rhombohedral Ni3CuAl3 [R3m, #160] | DFT (LDA) (remark: doubtful: it includes the strain energy of another functional's geometry) | E_form: -0.09 eV atom⁻¹
Ca2Cu4SiGe [P-3m1], (10-10) surface, 7.1 Å film | DFT-HSE06 | DOS within ~0.2 eV of EF: 0.185 states/eV per atom
triclinic Pd2BiO4 [P-1, #2], Pb substitutional on Pd (Pb(Pd)) (site 3 of 4), 1/8 substitution | DFT-PBEsol | substitutional energy: -0.32 eV
CaMgSb [I4/mmm], (100) surface, 4.4 Å film | DFT-HSE06 | calculated direct band gap: 0.558 eV
tetragonal Mg2YSnN [P4/mmm, #123], neutral Mg-on-Sn antisite (Mg(Sn)), calculated in a cell of 30 atoms | DFT-r2SCAN | mean outward relaxation of the nearest neighbours around the defect: 0.004 Å | greatest distance moved by any host atom: 0.052 Å
rhombohedral LaGaO3, Sb substitutional on Ga (Sb(Ga)), 1/6 substitution | DFT-HSE06 (remark: doubtful: two programs disagree under PBEsol) | substitutional energy: 4.33 eV
MnFe3Co3 [R3m] | DFT-PBEsol | DOS within ~0.2 eV of EF: 1.361 states/eV per atom | spin polarisation in the vicinity of the Fermi level: -21.24 % | maximum local spin moment: 1.833 μB
monoclinic La4BBrCl4 (010) [C2/m, #12], film thickness 8.2 Å | DFT-r2SCAN | work function Φ: 2.16 eV
La2Mn2Rh3B4 [Fmmm] | BEEF-vdW | calculated bandgap: 0.00 eV
KCuHfS3 [Cmcm], Nb substituting for Hf, 1 in 6 | PBEsol+DMFT | largest paramagnetic-state d-shell local moment at long times: 0.872 μB | largest equal-time local magnetic moment of any d shell: 1.744 μB
monoclinic ordered Ba0.5Sr1.5CuO3 [C2, #5] | DFT-r2SCAN | DOS within ~0.4 eV of EF: 0.135 states/eV per atom | E_mix (ref. Ba2CuO3 and Sr2CuO3, both Immm): 18.74 meV per atom
cubic Cr23C6 [Fm-3m, #225], Cl substitutional on C (Cl(C)), 1/6 substitution | TM | DOS within ~0.4 eV of EF: 0.910 states/eV per atom